CaRuO4 (space group P-1), at 600 K by r²SCAN -> lattice thermal conductivity 1.8 W/m-K, isotopically pure κph 1.8 W/m-K, lattice thermal conductivity at a crystallite size of 100 nm 1.7 W/m-K, lattice thermal diffusivity 0.60 mm²/s, ρc_v 2.99 MJ/(m³ K), heat-capacity-weighted phonon–phonon linewidth in per cent of frequency 6.2
hexagonal SrInAsO (space group P63mc), temp. 600 K by r²SCAN -> phonon thermal conductivity along the a axis 2.7 W/m-K, LTC along the b-axis 2.7 W/m-K, lattice thermal conductivity along the c axis 1.7 W/m-K